Calculated properties

ZrIrIn2 (Cmcm) was studied in DFT-r2SCAN, where its first-neighbor distance r(Zr–Ir) equals 2.67 Å and its first-neighbor distance r(Ir–In) equals 2.78 Å. Within DFT-r2SCAN, ZrV2Al5 (I4/mmm) is found to have an elastic constant C11 of 160 GPa, an elastic constant C12 of 90.2 GPa, an elastic constant C13 of 61.2 GPa, an elastic constant C33 of 179 GPa, an elastic constant C44 of 112 GPa and an elastic constant C66 of 116 GPa. Within DFT-r2SCAN, Be3(AsO4)2·2H2O (C2/c) is found to have an electron DOS mass m_de of 0.55 m_e, an effective density of states for electrons at T = 300 K of 1e+19 per cm³, a gap to the next-higher conduction band of 1.13 eV, a m_h* of 3.9 m_e, a hole DOS effective mass of 4.0 m_e and a valence band effective density of states N_v at 300 K of 2e+20 per cm³. CdEu2P2 (Cmc21) was studied in r2SCAN+rVV10, where its bulk resistivity times mean free path along the axis where the product is largest equals 636 ×10⁻¹⁶ Ω m² and its transport spin polarisation equals 100 %. Ti4Rh2Zn3 (C2/m) was studied in DFT-r2SCAN, where its bulk resistivity times mean free path along the axis where the product is largest equals 35.6 ×10⁻¹⁶ Ω m². Hg3GeS2F6 (C2/m) was studied in DFT-r2SCAN, where its E(VB) − E(VB−1) equals 0.12 eV. Ta3Hf2Ge4 (P21/c) was studied in DFT-r2SCAN, where its mean atomic volume equals 17.2 Å³/atom. PrScO3 (Pnma) was studied in DFT-r2SCAN, where its elastic constant C11 equals 274 GPa, its elastic constant C12 equals 112 GPa, its elastic constant C13 equals 129 GPa, its elastic constant C22 equals 269 GPa, its elastic constant C23 equals 115 GPa and its elastic constant C33 equals 292 GPa.